Computed values

Compound & System & Theory & Remark & Result \\
\hline
p(2×2) buckled-dimer reconstruction of clean Si(100) & band of the C-H stretch of CH2 bonded to C and N (the higher in wavenumber of 2 such; 2 modes per cell) at the reacting site after the step Hf(NEtMe)4 → Hf(NEtMe)3* + NEtMe*, supercell cross-section 1.2 nm² & rev-vdW-DF2 & the product may have lower forms & harmonic freq. (intensity-weighted avg.) 2944 cm-1 \\
α-cristobalite SiO2(101) slab bearing 4.9 single silanols (≡Si-OH) per square nanometer of surface & band of the scissor of NH2 bonded to Hf (one mode per cell) at the reacting site after the step O-HfCl3* + NH3 → O-HfCl2(NH2)* + HCl (earlier: HfCl4 binds at O-H and loses Cl as HCl), supercell cross-section 1.6 nm² & rev-vdW-DF2 & such values missed their lab check in r2SCAN+rVV10; the product may have lower forms & harmonic frequency ω 1493 cm-1 \\
monoclinic hafnium(IV) oxide & C–Lu complex (C(O)–Lu(Hf)), charge 0, at a 3-fold site of O, C1 symmetry, local vibrational mode: the only one & HSE06 at r2SCAN's lattice & its lab check passed, but had no case like this & harmonic frequency ω 913 cm-1 \\
β-Si3N4(0001) with NH2 and NH coverages of 6.0 and 6.0 nm⁻² & band of the rock of CH3 bonded to C (the 2nd highest in wavenumber of 3 such; 2 modes per cell) at the reacting site after the step N-H* + Hf(NEtMe)4 → N-Hf(NEtMe)3* + HNEtMe, supercell cross-section 1.5 nm² & rev-vdW-DF2 & such values missed their lab check in r2SCAN+rVV10; the product may have lower forms & harmonic freq. (intensity-weighted avg.) 866 cm-1 \\